## rhombohedral PdAlO₂ [#166]
r²SCAN results
ε_misfit for the best simple lattice match to SrTiO₃(111) without symmetry breaking: 2.4 %

## rhombohedral In₃SnO₆ [#146]
r²SCAN results
ε_misfit for the best simple lattice match to SrTiO₃(111) without symmetry breaking: 0.6 %

## trigonal Pd₄Al₉O₁₆ [#164]
r²SCAN results
ε_misfit for the best simple lattice match to SrTiO₃(111) without symmetry breaking: 2.1 %

## rhombohedral Lu₃Zr₄O₁₂ [#146]
r²SCAN results
ε_misfit for the best simple lattice match to SrTiO₃(111) without symmetry breaking: 0.4 %

## rhombohedral In₃ZrSn₃O₁₂ [#146]
r²SCAN results
ε_misfit for the best simple lattice match to SrTiO₃(111) without symmetry breaking: 0.3 %